Calculated properties

| crystal | space group | case | method | electronic density of states near the Fermi level (within about 0.2 eV) [states/eV per atom] |
|---|---|---|---|---|
| tetragonal ZrSb2 | I4/mcm, tetragonal | - | LDA | 0.214 |
| orthorhombic Ag3Ru5 | Amm2, orthorhombic | on the lattice of Ru5Rh3 | r²SCAN+SOC | 0.988 |